Computed values

At the r2SCAN+rVV10 level, SbH3C2O4F6 (#9) shows an electron DOS effective mass of 12 m0, an effective density of states in the conduction band at 300 K of 1.1e+21 cm^-3, a splitting between the lowest and second-lowest conduction bands of 0.00 eV, an effective mass of holes of 19 m0, a density of states effective mass of holes of 12 m0 and a N_V (300 K) of 1e+21 cm^-3.

At the r2SCAN level, BaZr(BO3)2 (#148) shows an electron DOS effective mass of 1.7 m0, an effective density of states in the conduction band at 300 K of 5.3e+19 cm^-3, a splitting between the lowest and second-lowest conduction bands of 0.40 eV, an effective mass of holes of 3.2 m0, a density of states effective mass of holes of 3.7 m0 and a N_V (300 K) of 1.8e+20 cm^-3.

According to r2SCAN+U+rVV10, the potassium neptunium vanadium chloride KNpVCl6 (#163) has an electron DOS effective mass of 20 m0, an effective density of states in the conduction band at 300 K of 2.3e+21 cm^-3, an energy separation to the next conduction band of the same spin of 0.00 eV, a density of states effective mass of holes of 21 m0, a N_V (300 K) of 2.3e+21 cm^-3 and a splitting between the top valence band and the next same-spin band of 0.00 eV.

According to r2SCAN, the cesium ruthenium fluoride Cs2RuF8 (#12) has an electron DOS effective mass of 25 m0, an effective density of states in the conduction band at 300 K of 3.1e+21 cm^-3, an energy separation to the next conduction band of the same spin of 0.00 eV, an absolute energy difference between the majority- and minority-spin conduction band edges of 2.11 eV, a density of states effective mass of holes of 22 m0 and a N_V (300 K) of 2.6e+21 cm^-3.

According to r2SCAN+rVV10, C12H13N2O8V (#2) has an electron DOS effective mass of 5.2 m0, an effective density of states in the conduction band at 300 K of 3e+20 cm^-3, a splitting between the lowest and second-lowest conduction bands of 0.15 eV, an effective mass of holes of 30 m0, a density of states effective mass of holes of 14 m0 and a N_V (300 K) of 1.3e+21 cm^-3.

According to r2SCAN+rVV10, the cesium gadolinium mercury selenide CsGdHgSe3 (#63) has an electron DOS effective mass of 0.30 m0, an effective density of states in the conduction band at 300 K of 4.1e+18 cm^-3, an energy separation to the next conduction band of the same spin of 0.48 eV, an effective mass of holes of 0.77 m0, a density of states effective mass of holes of 1.1 m0 and a N_V (300 K) of 3e+19 cm^-3.

According to r2SCAN+U, the cobalt thorium protactinium oxide Co2ThPaO8 (#119) has an electron DOS effective mass of 11 m0, an effective density of states in the conduction band at 300 K of 9.4e+20 cm^-3, an energy separation to the next conduction band of the same spin of 0.32 eV, an effective mass of holes of 4.9 m0, a density of states effective mass of holes of 5.1 m0 and a N_V (300 K) of 2.9e+20 cm^-3.

At the r2SCAN+U level, Na4MnTeO6 (#5) shows an electron DOS effective mass of 0.44 m0, an effective density of states in the conduction band at 300 K of 7.4e+18 cm^-3, an energy separation to the next conduction band of the same spin of 1.59 eV, an effective mass of holes of 28 m0, a density of states effective mass of holes of 20 m0 and a N_V (300 K) of 2.2e+21 cm^-3.

According to r2SCAN+U, Cs3WCl2F6 (#12) has an electron DOS effective mass of 17 m0, an effective density of states in the conduction band at 300 K of 1.7e+21 cm^-3, an energy separation to the next conduction band of the same spin of 0.00 eV, an absolute energy difference between the majority- and minority-spin conduction band edges of 0.44 eV, a density of states effective mass of holes of 12 m0 and a N_V (300 K) of 1.1e+21 cm^-3.

At the r2SCAN+rVV10 level, the barium iron uranium sulfide Ba3FeUS6 (#167) shows an electron DOS effective mass of 2.7 m0, an effective density of states in the conduction band at 300 K of 1.1e+20 cm^-3, an energy separation to the next conduction band of the same spin of 0.14 eV, an effective mass of holes of 9.5 m0, a density of states effective mass of holes of 7.6 m0 and a N_V (300 K) of 5.2e+20 cm^-3.

According to r2SCAN+U, LiMnScF6 (P-31c) has an electron DOS effective mass of 18 m0, an effective density of states in the conduction band at 300 K of 1.9e+21 cm^-3, an energy separation to the next conduction band of the same spin of 0.01 eV, a density of states effective mass of holes of 32 m0, a N_V (300 K) of 4.5e+21 cm^-3 and a splitting between the top valence band and the next same-spin band of 0.00 eV.

At the r2SCAN level, Ga23O27N5 (#1) shows an electron DOS effective mass of 0.26 m0, an effective density of states in the conduction band at 300 K of 3.3e+18 cm^-3, a splitting between the lowest and second-lowest conduction bands of 0.70 eV, an effective mass of holes of 1.0 m0, a density of states effective mass of holes of 2.8 m0 and a N_V (300 K) of 1.2e+20 cm^-3.

At the r2SCAN level, Au2ScO4 (C2/c) shows an electron DOS effective mass of 5.3 m0, an effective density of states in the conduction band at 300 K of 3.1e+20 cm^-3, an energy separation to the next conduction band of the same spin of 0.00 eV, an effective mass of holes of 4.3 m0, a density of states effective mass of holes of 4.0 m0 and a N_V (300 K) of 2e+20 cm^-3.

According to r2SCAN+rVV10, the strontium lead selenide Sr4PbSe5 (#87) has an electron DOS effective mass of 4.4 m0, an effective density of states in the conduction band at 300 K of 2.3e+20 cm^-3, a splitting between the lowest and second-lowest conduction bands of 0.72 eV, an effective mass of holes of 0.42 m0, a density of states effective mass of holes of 3.2 m0 and a N_V (300 K) of 1.4e+20 cm^-3.

According to r2SCAN+U+rVV10, MnHBr4 (#2) has an electron DOS effective mass of 5.0 m0, an effective density of states in the conduction band at 300 K of 2.8e+20 cm^-3, an energy separation to the next conduction band of the same spin of 2.63 eV, an effective mass of holes of 2.3 m0, a density of states effective mass of holes of 2.0 m0 and a N_V (300 K) of 7.3e+19 cm^-3.

According to r2SCAN, Ag2ZrSe2S (C2/m) has an electron DOS effective mass of 3.7 m0, an effective density of states in the conduction band at 300 K of 1.8e+20 cm^-3, a splitting between the lowest and second-lowest conduction bands of 0.20 eV, an effective mass of holes of 1.0 m0, a density of states effective mass of holes of 2.0 m0 and a N_V (300 K) of 7.3e+19 cm^-3.

At the r2SCAN level, Pb3ZrTi2O9 (Pmm2) shows an electron DOS effective mass of 3.6 m0, an effective density of states in the conduction band at 300 K of 1.7e+20 cm^-3, a splitting between the lowest and second-lowest conduction bands of 0.45 eV, an effective mass of holes of 0.59 m0, a density of states effective mass of holes of 0.83 m0 and a N_V (300 K) of 1.9e+19 cm^-3.

According to r2SCAN+rVV10, RbCaCl3 (I4/mcm) has an electron DOS effective mass of 0.43 m0, an effective density of states in the conduction band at 300 K of 7e+18 cm^-3, a splitting between the lowest and second-lowest conduction bands of 0.29 eV, an effective mass of holes of 3.2 m0, a density of states effective mass of holes of 9.8 m0 and a N_V (300 K) of 7.7e+20 cm^-3.

According to r2SCAN+rVV10, the potassium thallium silver chloride KTlAg2Cl6 (#146) has an electron DOS effective mass of 0.69 m0, an effective density of states in the conduction band at 300 K of 1.5e+19 cm^-3, a splitting between the lowest and second-lowest conduction bands of 2.56 eV, an effective mass of holes of 2.0 m0, a density of states effective mass of holes of 7.5 m0 and a N_V (300 K) of 5.2e+20 cm^-3.

At the r2SCAN level, Pb4Sn3WO13 (R3m) shows an electron DOS effective mass of 0.35 m0, an effective density of states in the conduction band at 300 K of 5.1e+18 cm^-3, a splitting between the lowest and second-lowest conduction bands of 0.99 eV, an effective mass of holes of 2.8 m0, a density of states effective mass of holes of 11 m0 and a N_V (300 K) of 8.7e+20 cm^-3.

At the r2SCAN+rVV10 level, the thallium lead cerium sulfide Tl2PbCeS4 (#10) shows an electron DOS effective mass of 15 m0, an effective density of states in the conduction band at 300 K of 1.4e+21 cm^-3, a splitting between the lowest and second-lowest conduction bands of 0.00 eV, an effective mass of holes of 0.52 m0, a density of states effective mass of holes of 1.1 m0 and a N_V (300 K) of 2.8e+19 cm^-3.

At the r2SCAN+rVV10 level, SrCaMgSbAs (#36) shows an electron DOS effective mass of 0.49 m0, an effective density of states in the conduction band at 300 K of 8.6e+18 cm^-3, a splitting between the lowest and second-lowest conduction bands of 0.89 eV, an effective mass of holes of 0.57 m0, a density of states effective mass of holes of 0.63 m0 and a N_V (300 K) of 1.3e+19 cm^-3.

At the r2SCAN+rVV10 level, the potassium yttrium palladium chloride KYPdCl6 (#149) shows an electron DOS effective mass of 13 m0, an effective density of states in the conduction band at 300 K of 1.2e+21 cm^-3, an energy separation to the next conduction band of the same spin of 0.01 eV, an effective mass of holes of 22 m0, a density of states effective mass of holes of 19 m0 and a N_V (300 K) of 2e+21 cm^-3.

According to r2SCAN+rVV10, the sodium promethium hafnium sulfide Na3Pm3HfS8 (#166) has an electron DOS effective mass of 0.66 m0, an effective density of states in the conduction band at 300 K of 1.4e+19 cm^-3, a splitting between the lowest and second-lowest conduction bands of 0.26 eV, an effective mass of holes of 1.3 m0, a density of states effective mass of holes of 3.9 m0 and a N_V (300 K) of 1.9e+20 cm^-3.

According to r2SCAN, the lutetium copper oxide Lu3CuO6 (#2) has an electron DOS effective mass of 2.5 m0, an effective density of states in the conduction band at 300 K of 9.7e+19 cm^-3, a splitting between the lowest and second-lowest conduction bands of 4.73 eV, an effective mass of holes of 1.5 m0, a density of states effective mass of holes of 3.9 m0 and a N_V (300 K) of 1.9e+20 cm^-3.

According to r2SCAN+rVV10, Sr2ZnSbN (P21/m) has an electron DOS effective mass of 2.1 m0, an effective density of states in the conduction band at 300 K of 7.6e+19 cm^-3, a splitting between the lowest and second-lowest conduction bands of 0.00 eV, an effective mass of holes of 0.24 m0, a density of states effective mass of holes of 0.47 m0 and a N_V (300 K) of 8.1e+18 cm^-3.

At the r2SCAN+rVV10 level, AgInSeS (#24) shows an electron DOS effective mass of 0.10 m0, an effective density of states in the conduction band at 300 K of 8.3e+17 cm^-3, a splitting between the lowest and second-lowest conduction bands of 2.16 eV, an effective mass of holes of 0.69 m0, a density of states effective mass of holes of 0.80 m0 and a N_V (300 K) of 1.8e+19 cm^-3.

At the r2SCAN level, pseudobrookite-type MgTi2O5 shows an electron DOS effective mass of 3.9 m0, an effective density of states in the conduction band at 300 K of 2e+20 cm^-3, a splitting between the lowest and second-lowest conduction bands of 0.11 eV, an effective mass of holes of 2.1 m0, a density of states effective mass of holes of 3.8 m0 and a N_V (300 K) of 1.9e+20 cm^-3.

At the r2SCAN+rVV10 level, Ca6Br5Cl7 (Amm2) shows an electron DOS effective mass of 0.83 m0, an effective density of states in the conduction band at 300 K of 1.9e+19 cm^-3, a splitting between the lowest and second-lowest conduction bands of 0.22 eV, an effective mass of holes of 2.4 m0, a density of states effective mass of holes of 2.1 m0 and a N_V (300 K) of 7.9e+19 cm^-3.

At the r2SCAN level, KNaGdTaO5 (#129) shows an electron DOS effective mass of 0.61 m0, an effective density of states in the conduction band at 300 K of 1.2e+19 cm^-3, an energy separation to the next conduction band of the same spin of 0.69 eV, an absolute energy difference between the majority- and minority-spin conduction band edges of 0.18 eV, an effective mass of holes of 1.4 m0 and a density of states effective mass of holes of 1.8 m0.

According to r2SCAN+U, huntite-type ErFe3(BO3)4 (#155) has an electron DOS effective mass of 20 m0, an effective density of states in the conduction band at 300 K of 2.3e+21 cm^-3, an energy separation to the next conduction band of the same spin of 0.00 eV, an effective mass of holes of 3.7 m0, a density of states effective mass of holes of 3.9 m0 and a N_V (300 K) of 1.9e+20 cm^-3.

According to r2SCAN, K2Cu3P4O12F4 (#14) has an electron DOS effective mass of 8.4 m0, an effective density of states in the conduction band at 300 K of 6.2e+20 cm^-3, an energy separation to the next conduction band of the same spin of 0.00 eV, an absolute energy difference between the majority- and minority-spin conduction band edges of 0.09 eV, an effective mass of holes of 5.5 m0 and a density of states effective mass of holes of 7.9 m0.